Calculated properties

As measured, SnO2 (P42/mnm) has a band gap of 3.6 eV (n-type).
Task: estimate the PBEsol result for a (100) slab of tetragonal rutile tin(IV) oxide (slab thickness = 11.9 Å).
Answer: computed direct band gap 1.439 eV

Q: What does HSE06@PBE give for the (001) surface of BiSeCl [Pnma] (7.8 Å film)?
A: The computed direct band gap is 2.552 eV.

Q: What does r²SCAN give for a (100) slab of TiSnO4 [I-4m2] (slab thickness = 5.7 Å)?
A: The computed direct band gap is 2.727 eV.

Task: estimate the PBE result for Au2WS4 [P-42m].
Answer: computed direct band gap 0.967 eV

In experiments on bulk GaP (F-43m), the smallest direct gap is 2.9 eV (extrapolated to 0 K, photoconductivity).
Q: What does HSE06 give for a (110) slab of gallium monophosphide (slab thickness = 7.8 Å)?
A: The computed direct band gap is 2.589 eV.

Q: What does HSE06@PBE give for K2NaCl3 [I4/mmm]?
A: The computed direct band gap is 6.114 eV.

Q: What does HSE03 give for TiNiSi [F-43m]?
A: The computed direct band gap is 1.587 eV.

Q: What does TPSS give for PbSnSeTe [R3m]?
A: The computed direct band gap is 0.221 eV.